[r2SCAN+rVV10] InMe3 adsorbed on α-cristobalite SiO2(101) with 2.4 OSiMe3 and 2.4 OH per nm², undissociated, 0.61 molecules/nm² (remark: distant slab atoms move, so it may depend on the cell's size; one of several forms of this termination): shortest bond from adsorbate In to surface O = 2.42 Å, largest change in In-C bond length on adsorption = 0.020 Å
[r2SCAN+rVV10] InMe3 adsorbed on TiN(111), with a full layer of O in the places of the next N, and H on one O in three, undissociated, 1.08 molecules/nm² (remark: an idealized termination): shortest bond from adsorbate In to surface O = 2.34 Å, largest change in In-C bond length on adsorption = 0.024 Å